Calculated properties

DFT (LDA) predicts that TaWCo6 in P-6m2 (-2% uniaxial strain along [0001]) has a density of states N(E) averaged over approximately E_F ± 0.2 eV of 0.925 states/eV per atom.

revTPSS gives Hf2CN in R-3m (+3% biaxial strain in the (11-20) plane, other dimensions held) a density of states N(E) averaged over approximately E_F ± 0.2 eV of 0.238 states/eV per atom and an avg. Fermi velocity v_F of 8.656 10⁵ m/s.

DFT (LDA) gives TiZrN2 in P-6m2, No. 187 (-0.75% (0001) biaxial strain) a density of states N(E) averaged over approximately E_F ± 0.2 eV of 0.275 states/eV per atom, a strain energy of 2.699 meV/atom and an average in-plane stress (tensile positive) of -4.911 GPa.

vdW-DF2 gives Tl2SbBi in P4mm, No. 99 (lattice parameters set to In2SbBi values) a density of states N(E) averaged over approximately E_F ± 0.2 eV of 0.448 states/eV per atom and an avg. Fermi velocity v_F of 6.254 10⁵ m/s.

PW91 predicts that Co4MoNb in F-43m, No. 216 (uniaxially strained by +1% along [111]) has a density of states N(E) averaged over approximately E_F ± 0.2 eV of 1.798 states/eV per atom.

DFT (PBE) predicts that Bi4Fe2CaSr in P4mm, No. 99 (remark: not the ground state; doubtful) has a density of states N(E) averaged over approximately E_F ± 0.2 eV of 0.896 states/eV per atom.

DFT (PBE) gives WMo in P21/m a density of states N(E) averaged over approximately E_F ± 0.2 eV of 0.515 states/eV per atom and an avg. Fermi velocity v_F of 7.392 10⁵ m/s.

LAK predicts that NiMnP in P-62m, No. 189 has a density of states N(E) averaged over approximately E_F ± 0.2 eV of 0.497 states/eV per atom, a spin polarization P close to the Fermi level of -15.63 % and a highest spin magnetic moment among all atomic sites of 3.438 Bohr magnetons.

DFT (LDA) gives Al2RhIr in P4/mmm, No. 123 (biaxially strained by +2% in the (001) plane, cell otherwise fixed) a density of states N(E) averaged over approximately E_F ± 0.2 eV of 0.297 states/eV per atom, an avg. Fermi velocity v_F of 4.333 10⁵ m/s, a strain energy of 16.57 meV/atom and an average in-plane stress (tensile positive) of 9.784 GPa.

LAK predicts that HfTiC2 in R-3m has a density of states N(E) averaged over approximately E_F ± 0.2 eV of 0.117 states/eV per atom.

DFT (PBEsol) predicts that InGaCr4C2 in P-6m2, No. 187 (lattice parameters set to Cr4GaAlC2 values) has a density of states N(E) averaged over approximately E_F ± 0.2 eV of 0.781 states/eV per atom.

DFT (PBE) gives Nb3Zr2C2N3 in I4mm, No. 107 (biaxially strained by +3% in the (100) plane, cell otherwise fixed) a density of states N(E) averaged over approximately E_F ± 0.2 eV of 0.393 states/eV per atom, a strain energy of 36.89 meV/atom and an average in-plane stress (tensile positive) of 15.88 GPa.

DFT (PBEsol) predicts that Na2PbNP in P4/mmm has a density of states N(E) averaged over approximately E_F ± 0.2 eV of 1.056 states/eV per atom.

DFT (PBEsol) gives Zr3Ag in Pm-3m (-1% biaxial strain in the (001) plane) a density of states N(E) averaged over approximately E_F ± 0.2 eV of 1.291 states/eV per atom, an avg. Fermi velocity v_F of 2.883 10⁵ m/s, a strain energy of 1.465 meV/atom and an average in-plane stress (tensile positive) of -1.089 GPa.

DFT (PBE) predicts that FeSrNO2 in P4/mmm, No. 123 (P = 5 GPa) has a density of states N(E) averaged over approximately E_F ± 0.2 eV of 0.395 states/eV per atom, a spin polarization P close to the Fermi level of -2.12 % and a highest spin magnetic moment among all atomic sites of 2.124 Bohr magnetons.

DFT (PBEsol) predicts that Al2Ir in P4/mmm, No. 123 has a density of states N(E) averaged over approximately E_F ± 0.2 eV of 0.306 states/eV per atom and an avg. Fermi velocity v_F of 8.830 10⁵ m/s.

DFT (r2SCAN) predicts that Cu5Pt in C2/m, No. 12 (under uniaxial strain of +1% in the [001] direction, other dimensions fixed) has a density of states N(E) averaged over approximately E_F ± 0.2 eV of 0.305 states/eV per atom, a strain energy of 0.833 meV/atom and a uniaxial tensile stress (negative in compression) of 2.686 GPa.

r2SCAN+SOC predicts that PtSi2C2Sn in Imm2, No. 44 (uniaxially strained by -1% along [100]) (remark: doubtful) has a density of states N(E) averaged over approximately E_F ± 0.2 eV of 0.127 states/eV per atom.

DFT (PBEsol) predicts that NbZrCN in P4/mmm, No. 123 has a density of states N(E) averaged over approximately E_F ± 0.2 eV of 0.358 states/eV per atom and an avg. Fermi velocity v_F of 7.887 10⁵ m/s.

rSCAN gives NiCoGeSi in Pm, No. 6 (under uniaxial strain of +2% in the [001] direction, other dimensions fixed) a density of states N(E) averaged over approximately E_F ± 0.2 eV of 0.345 states/eV per atom.

DFT (r2SCAN) gives YHfFe4 in F-43m a density of states N(E) averaged over approximately E_F ± 0.2 eV of 0.342 states/eV per atom, a spin polarization P close to the Fermi level of -24.40 % and a highest spin magnetic moment among all atomic sites of 2.305 Bohr magnetons.

TPSS gives NaGaSSe in P3m1 (on the lattice of AgGaSSe) a density of states N(E) averaged over approximately E_F ± 0.2 eV of 0.679 states/eV per atom.

AM05 gives VBiSe4 in P-6m2, No. 187 a density of states N(E) averaged over approximately E_F ± 0.2 eV of 0.575 states/eV per atom, a spin polarization P close to the Fermi level of -20.97 % and a highest spin magnetic moment among all atomic sites of 0.961 Bohr magnetons.

DFT (PBEsol) predicts that WTa2CN2 in Pm, No. 6 (under uniaxial strain of +3.6% in the [001] direction, other dimensions fixed) has a density of states N(E) averaged over approximately E_F ± 0.2 eV of 0.156 states/eV per atom.